Computed values

## Cu6Zn (R-3, #148), (10-11) surface plane, 4.2 Å thin film
LDA results
remark: doubtful: it includes the strain energy of another functional's geometry
surface energy: 2.05 J/m2

## Ca2LaIr (Pnma, #62), (010) surface plane, 4.8 Å thin film
HSE06 results
remark: doubtful: it includes the strain energy of another functional's geometry
surface energy: 0.55 J/m2

## Mg2GaAl2 (P2/m), (001) surface, 13.8 Å film
GGA-PBEsol results
surface energy: 1.06 J/m2

## Zr2TiAl (Fm-3m), (110) surface, 7.2 Å film
GGA-PBEsol results
surface energy: 1.79 J/m2

## CdHg2Zn2Se5 (I-4m2), (100) surface, 4.2 Å film
r²SCAN results
surface energy: 0.25 J/m2

## Mg2Ag3In (P-3m1, #164), (10-10) surface plane, 16.2 Å thin film
PET-OMAD-S (machine-learned potential) results
surface energy: 0.91 J/m2

## Ni2AgSn4 (R-3m, #166), (0001) surface plane, 8.8 Å thin film
PET-OMat-S (machine-learned potential) results
surface energy: 0.76 J/m2

## Hg2Zn2STe3 (Cm, #8), (010) surface plane, 8.7 Å thin film
GGA-PBEsol results
surface energy: 0.19 J/m2

## NiCuSn6 (R-3), (10-10) surface, 8.9 Å film
HSE06 results
remark: doubtful: it includes the strain energy of another functional's geometry
surface energy: 0.44 J/m2

## Ti2Al (Pnma, #62), (001) surface plane, 12.6 Å thin film
PET-OMat-S (machine-learned potential) results
surface energy: 1.85 J/m2

## TaAu5 (P4/mmm, #123), (110) surface plane, 4.1 Å thin film
EAM (force field) results
surface energy: 1.17 J/m2

## Au4Cu2Zn3 (C2/m, #12), (010) surface plane, 7.6 Å thin film
r²SCAN results
surface energy: 1.26 J/m2